formula & case & method & remark & result \\
\hline
5-layer stack of MoS2 in AbA BcB CaC BcB AbA stacking & stacking listed bottom to top, anions in uppercase & HSE06 on r2SCAN+rVV10 geometries & not checked against measurements & ⟨φ⟩_2 − ⟨φ⟩_1 (layer averages of the electrostatic potential at the atoms, numbered from the lowest layer) -43.3 mV; ⟨φ⟩_3 − ⟨φ⟩_2 (layer averages of the electrostatic potential at the atoms, numbered from the lowest layer) -50.4 mV; ⟨φ⟩_4 − ⟨φ⟩_3 (layer averages of the electrostatic potential at the atoms, numbered from the lowest layer) 50.4 mV; ⟨φ⟩_5 − ⟨φ⟩_4 (layer averages of the electrostatic potential at the atoms, numbered from the lowest layer) 43.3 mV \\
AbA/CaC/AcA polytype of 3-layer WS2 & stacking listed bottom to top, anions in uppercase & optB86b-vdW & not checked against measurements & ⟨φ⟩_2 − ⟨φ⟩_1 (layer averages of the electrostatic potential at the atoms, numbered from the lowest layer) 63.3 mV; ⟨φ⟩_3 − ⟨φ⟩_2 (layer averages of the electrostatic potential at the atoms, numbered from the lowest layer) -7.2 mV \\
5L WSe2 (AbA/BaB/AbA/BaB/AbA stacking) & stacking listed bottom to top, anions in uppercase & rev-vdW-DF2 & not checked against measurements & ⟨φ⟩_2 − ⟨φ⟩_1 (layer averages of the electrostatic potential at the atoms, numbered from the lowest layer) 9.7 mV; ⟨φ⟩_3 − ⟨φ⟩_2 (layer averages of the electrostatic potential at the atoms, numbered from the lowest layer) 0.0 mV; ⟨φ⟩_4 − ⟨φ⟩_3 (layer averages of the electrostatic potential at the atoms, numbered from the lowest layer) 0.0 mV; ⟨φ⟩_5 − ⟨φ⟩_4 (layer averages of the electrostatic potential at the atoms, numbered from the lowest layer) -9.7 mV \\